Simulation summary

Within MACE-MPA-0 (machine-learned potential), Sb substituting for Mo in NbMoN2 (P-6m2) (1 in 9) is found to have a ΔE_sub of 4.7 eV.
Ba₃Mn₂O₈ (R3̄m) was studied in PBE, where its largest on-site spin moment equals 1.609 μ_B.
wurtzite ZnSe(112̄0) surface (4.0 Å film) was studied in PET-MAD-S 1.6 (machine-learned potential), where its E_surf equals 0.4 J m⁻². Experimentally, ZnSe (F-43m) has a surface energy of 0.6 J/m² ((110) face, fracture energy, fracture experiments).
Si₅C₇ (Cm) was studied in PBEsol, where its cell volume per atom equals 10 A^3/atom.
Within PBEsol, a Ni_Fe center in ScTaFe₂ (Fm3̄m) (1 in 16) (remark: doubtful: the average over energy may be far from the value at the Fermi level itself, and can even change the other way) is found to have a DOS within ~0.4 eV of EF of 0.541 states/eV per atom.
Within optB86b-vdW, a Hᵢ⁰ center in InGaO₃ (R32) (40-atom cell) is found to have a calculated largest spacing between adjacent energy levels near the Fermi level of 1.631 eV and a calculated HOMO-LUMO gap of 0.000 eV. When undoped InGaO3 (β-Ga2O3 type, C2/m) is measured, the band gap is 3.3 eV (approximate).
Within PBE+D3, Al₂PAs(112̄0) surface (R3m) (13.8 Å film) (remark: doubtful: it includes the strain energy of another functional's geometry) is found to have an E_surf of 1.0 J m⁻².
Within PBE, Ti₄Ni₄Si₃Ge (Pm) is found to have a theoretical density of 6.008 g/cm^3, an average nearest-neighbour interatomic distance of 2.412 Å, a lattice parameter a of 6.189 Å, a cell parameter along the b axis of 3.685 Å, a lattice parameter c of 7.068 Å and an angle between the a and c axes of the conventional cell of 90.28 °.